Simulation summary

When Cd$_{2}$IrSr$_{2}$ in C2/m is calculated with r2SCAN, the volumetric mass density is 6.909 g/cm3, the nearest-neighbor distance averaged over all atoms is 2.903 Å, the angle β between the conventional lattice vectors a and c is 111.9 ° and the average bond length from Cd to its 2 closest atoms is 2.790 Å.

When AgCuNi$_{2}$Co$_{2}$Al$_{2}$ in Cmmm is calculated with PBEsol, the volumetric mass density is 8.066 g/cm3, the nearest-neighbor distance averaged over all atoms is 2.465 Å, the average bond length from Cu to its 12 closest atoms is 2.546 Å and the average bond length from Ag to its 12 closest atoms is 2.595 Å.

When Cu$_{6}$Ni$_{6}$Mn$_{3}$Sc in R3 is calculated with r2SCAN, the volumetric mass density is 7.896 g/cm3, the nearest-neighbor distance averaged over all atoms is 2.396 Å, the a is 6.877 Å, the lattice constant c is 14.53 Å, the average bond length from Sc to its 12 closest atoms is 2.705 Å and the average bond length from Mn to its 12 closest atoms is 2.601 Å.

We ran r2SCAN on Pb$_{3}$TeSeBr$_{2}$ in P$\bar{1}$ and found that its volumetric mass density is 6.395 g/cm3, its nearest-neighbor distance averaged over all atoms is 3.013 Å, its a is 7.742 Å, its b is 8.945 Å, its lattice constant c is 9.079 Å and its average bond length from Te to its 5 closest atoms is 3.167 Å.

We ran PBEsol on Rh2Cu5NiPd4 in I4mm and found that its volumetric mass density is 10.89 g/cm3, its nearest-neighbor distance averaged over all atoms is 2.588 Å, its a is 3.786 Å, its lattice constant c is 21.45 Å, its average bond length from Ni to its 12 closest atoms is 2.615 Å and its average bond length from Cu to its 12 closest atoms is 2.631 Å.

We ran HSE06 on Cs$_{2}$SeO$_{3}$ in P$\bar{3}$m1 and found that its volumetric mass density is 4.236 g/cm3, its nearest-neighbor distance averaged over all atoms is 2.206 Å, its a is 6.676 Å, its lattice constant c is 7.977 Å and its average bond length from Se to its 3 closest atoms is 1.691 Å.

When PbSnZn2KRb3 in Pm is calculated with HSE06, the volumetric mass density is 3.900 g/cm3, the nearest-neighbor distance averaged over all atoms is 3.236 Å, the a is 6.988 Å, the b is 6.678 Å, the lattice constant c is 7.187 Å and the angle β between the conventional lattice vectors a and c is 107.3 °.

When V$_{2}$Nb$_{2}$Sr$_{5}$O$_{15}$ in P3m1 is calculated with HSE06, the volumetric mass density is 5.350 g/cm3, the nearest-neighbor distance averaged over all atoms is 1.996 Å, the a is 5.535 Å, the lattice constant c is 11.30 Å, the average bond length from Nb to its 3 closest atoms is 1.866 Å and the average bond length from V to its 3 closest atoms is 1.746 Å.